Computed values

[r2SCAN] TaN in P-62m, No. 189, Be_N center: Bader charge of Be = 0.94 e, magnetic moment of Be = 0 μB, relaxation volume = 5.2 Å³, shortest Be-Ta distance = 2.19 Å, shortest Be-N distance = 2.79 Å
[r2SCAN] AlAs, nearest-neighbor Be_Al–Te_As pair, charge 0, atom: Be with 3 As at 2.27 Å and 1 Te at 2.54 Å, part of the defect: Bader charge of Be (ground state) = 1.53 e
[r2SCAN] TiSi2 in Fddd, No. 70, Be_Si center: Bader charge of Be = 0.94 e, magnetic moment of Be = 0 μB, relaxation volume = -0.9 Å³, shortest Be-Si distance = 2.44 Å, shortest Be-Ti distance = 2.56 Å
[r2SCAN] Mo2C in Pbcn, No. 60, Be_Mo center: Bader charge of Be = 1.49 e, magnetic moment of Be = 0 μB, relaxation volume = -4.5 Å³, shortest Be-C distance = 1.93 Å
[r2SCAN (VASP)] Au in Fm-3m, No. 225, Be substituting for Au at the (111) coherent twin boundary: Bader charge of Be (on the site nearest the fault plane) = 1.5 e, shortest Be-Au distance (on the site nearest the fault plane) = 2.424 Å, displacement of Be off its site (on the site nearest the fault plane) = 0.71 Å, Bader charge of Be (far from the fault) = 1.5 e, shortest Be-Au distance (far from the fault) = 2.425 Å, displacement of Be off its site (far from the fault) = 0.73 Å
[r2SCAN] MoP in P-6m2, No. 187, vacancy-assisted beryllium migration, substituting for P, as a complex with a vacant P site: Bader charge of Be (at the transition state) = 1.10 e, magnetic moment of Be (at the transition state) = 0 μB, relaxation volume (at the transition state) = -6.1 Å³, shortest Be-Mo distance (at the transition state) = 2.46 Å, shortest Be-P distance (at the transition state) = 3.14 Å